Computed values

Formula & Space group & System & Theory & c-axis resistivity–mean free path product [10⁻¹⁶ Ω m²] \\
\hline
Hf$_{2}$RhAl$_{3}$ & No. 166 & - & DFT (r2SCAN) & 10.34 \\
PdAuSn & I4mm & on the lattice of AgAuSn & DFT (r2SCAN) & 12.04 \\